Simulation summary

## NaV2O4 in C2/c
DFT (r2SCAN) results
E_form: -2.52 eV per atom